Simulation summary

Compound  Space group  Method  Remark  Result  observed
I4̄2d CdGeAs₂ (110) deposited on P2₁/c LaVO₄ (010)  -  r²SCAN+rVV10 with HSE06 band edges  -  valence band offset of CdGeAs₂ with respect to LaVO₄ 4.03 eV; conduction band offset of CdGeAs₂ with respect to LaVO₄ -0.639 eV  -
I4/mcm Mo5Si3(110) on F-43m AlP(110)  -  r²SCAN+rVV10 with HSE06 band edges  this method failed a lab check: a barrier's change between two metals on one substrate  Φ_Bn 0.708 eV; Φ_Bp 1.56 eV  -
P4/nmm SmSF (001) with a P3̄m1 Sb₂Te (0001) overlayer  -  r²SCAN+rVV10  -  d_min (film–substrate) 3.33 angstrom; interfacial dipole energy -0.533 eV  -
bcc sodium  -  DFT-r2SCAN  -  density ρ 1.01 g cm⁻³; formation energy with respect to competing phases -1 meV/atom; E_coh per atom 1.08 eV/atom; electronic DOS g(E_F) 0.45 per eV per atom  density = 0.97 g/cm³ (β, bcc, 293 K), cohesive energy = 107 kJ/mol, or 1.11 eV per atom (0 K)
P2₁/m ZrTe₃ (001)/R3̄c AlF₃ (112̄0) contact  -  r²SCAN+rVV10 with HSE06 band edges  this method failed a lab check: a barrier's change between two metals on one substrate  Φ_Bn 2.09 eV; Φ_Bp 8.65 eV  -
Pm3̄m RuAl (110)/Fm3̄m Rb₂O (111) contact  -  r²SCAN+rVV10 with HSE06 band edges  this method failed a lab check: a barrier's change between two metals on one substrate  Φ_Bn 2.03 eV; Φ_Bp 0.720 eV  -
P4̄m2 AlInP₂ (112) [zincblende (110)] with an I4₁/a BaMoO₄ (001) overlayer, coincidence cell 3  -  r²SCAN+rVV10  -  work of separation 0.657 J/m^2; d_min (film–substrate) 1.84 angstrom; interfacial dipole energy -1.68 eV  -
Pm3̄m YbPd (111) with a Fm3̄m Pt (111) overlayer  -  r²SCAN+rVV10  -  d_min (film–substrate) 2.71 angstrom  -
P3̄m1 Mg₃Sb₂ (101̄1) deposited on Fm3̄m KCl (100), coincidence cell 2  -  r²SCAN+rVV10 with HSE06 band edges  -  valence band offset of Mg₃Sb₂ with respect to KCl 4.53 eV; conduction band offset of Mg₃Sb₂ with respect to KCl -1.55 eV  -
R3̄m PdCoO₂ (0001)/Pnna SnWO₄ (010) contact  -  r²SCAN+rVV10 with HSE06 band edges  this method failed a lab check: a barrier's change between two metals on one substrate  Φ_Bn 0.319 eV; Φ_Bp 1.46 eV  -
Fm-3m Cu(100) on I41/amd In2S3(001)  -  r²SCAN+rVV10  this method failed a lab check: work of separation  work of separation 1.27 J/m^2  -
Im-3m Nb(110) on Pnma Ca2Sn(100)  -  r²SCAN+rVV10 with HSE06 band edges  this method failed a lab check: a barrier's change between two metals on one substrate  Φ_Bn 0.0476 eV; Φ_Bp 0.332 eV  -
R3̄m CaCN₂ (011̄2) with a P6₃/mmc Ta₂GaC (0001) overlayer  -  r²SCAN+rVV10  this method failed a lab check: work of separation  work of separation 1.24 J/m^2  -
Im-3m V(110) on F-43m NbRuSb(110)  -  r²SCAN+rVV10  -  d_min (film–substrate) 2.54 angstrom; interfacial dipole energy 0.682 eV  -
P63/mmc SrAgP(10-12) on P42/mnm GeO2(100)  -  r²SCAN+rVV10 with HSE06 band edges  -  valence band offset of SrAgP with respect to GeO₂ 3.96 eV; conduction band offset of SrAgP with respect to GeO₂ 1.15 eV  -
P6/mmm LaGa2(0001) on I41/amd YVO4(100)  -  r²SCAN+rVV10  -  d_min (film–substrate) 2.47 angstrom; interfacial dipole energy -1.16 eV  -
Fm3̄m Au (100) with a Pm3̄m TaIr₃ (100) overlayer  -  r²SCAN+rVV10  -  work of separation 4.15 J/m^2; d_min (film–substrate) 2.70 angstrom; Φ(TaIr₃) − Φ(Au) 0.00170 eV  -
P6₃/mmc WSe₂ (0001) with an I4/mmm Ba₂ZnN₂ (001) overlayer, coincidence cell 2  -  r²SCAN+rVV10  -  work of separation 0.585 J/m^2; d_min (film–substrate) 3.47 angstrom; interfacial dipole energy -2.39 eV  -
Pmmn Ag₃Sn (001)/I4̄2d AgAlTe₂ (110) contact  -  r²SCAN+rVV10 with HSE06 band edges  this method failed a lab check: a barrier's change between two metals on one substrate  Φ_Bn 1.15 eV; Φ_Bp 0.808 eV  -
Imma Zn2SnO4(001) [spinel (100)] on P63/mmc YCuO2(11-22)  -  r²SCAN+rVV10  -  work of separation 1.59 J/m^2; d_min (film–substrate) 1.97 angstrom; interfacial dipole energy 1.04 eV  -
P6₃/mmc Nb₄AlC₃ (0001)/R3̄c AlF₃ (0001) contact  -  r²SCAN+rVV10 with HSE06 band edges  this method failed a lab check: a barrier's change between two metals on one substrate  Φ_Bn 2.47 eV; Φ_Bp 8.27 eV  -
Pm3̄m SrMg (111)/P3̄m1 TiS₂ (0001) contact  -  r²SCAN+rVV10 with HSE06 band edges  this method failed a lab check: a barrier's change between two metals on one substrate  Φ_Bn 0.238 eV; Φ_Bp 0.377 eV  -
Pd (111) coating on matlockite-type LaOBr (001)  -  r²SCAN+rVV10  -  interface spacing 2.42 angstrom  -
Fm3̄m SnF₃ (100) deposited on P4₂/mnm GeO₂ (100), coincidence cell 2  -  r²SCAN+rVV10 with HSE06 band edges  -  valence band offset of SnF₃ with respect to GeO₂ 1.28 eV; conduction band offset of SnF₃ with respect to GeO₂ 1.50 eV  -
Pm3̄m AuZn (110)/Pnma YFeO₃ (100) contact  -  r²SCAN+rVV10 with HSE06 band edges  this method failed a lab check: a barrier's change between two metals on one substrate  Φ_Bn 0.914 eV; Φ_Bp 2.72 eV  -
I4̄3m Pd₁₆S₇ (110) with a P6₃/mmc Mg (101̄1) overlayer  -  r²SCAN+rVV10  -  work of separation 2.92 J/m^2; d_min (film–substrate) 2.45 angstrom; Φ(Mg) − Φ(Pd₁₆S₇) -1.17 eV  -
Fm3̄m LiI (100) with a Fm3̄m ZrN (100) overlayer  -  r²SCAN+rVV10  -  d_min (film–substrate) 2.02 angstrom; interfacial dipole energy -0.0994 eV  -
monolayer Mo₀.₅W₀.₅Te₂ stacked on monolayer SnSe₂  -  r²SCAN+rVV10 with HSE06 band edges  unreliable, as it has next to no gap; this method failed a lab check: barrier for holes  valence band offset of SnSe₂ with respect to Mo₀.₅W₀.₅Te₂ -1.25 eV  -
Pnma Ir3Si4(100) on Pbam PbZrO3(011)  -  r²SCAN+rVV10  -  d_min (film–substrate) 1.61 angstrom; interfacial dipole energy 0.473 eV  -
P4/mmm K₂PtCl₄ (111) deposited on P4₂/mnm SnO₂ (100)  -  r²SCAN+rVV10 with HSE06 band edges  -  valence band offset of K₂PtCl₄ with respect to SnO₂ 2.03 eV; conduction band offset of K₂PtCl₄ with respect to SnO₂ 2.24 eV  -
CdGeIn₂N₄  I4̄2m  r²SCAN, without spin-orbit coupling, over all directions  -  CBM effective mass 0.08 m₀  -
Ni (111) coating on Hf-terminated orthorhombic perovskite-type SrHfO₃ (101)  -  r²SCAN+rVV10  this method failed a lab check: a work of adhesion's change between two substrates  work of separation 1.62 J/m^2; adhesion energy W_ad (capped at twice the metal's surface energy) 1.62 J/m^2; contact angle θ 110 degrees  -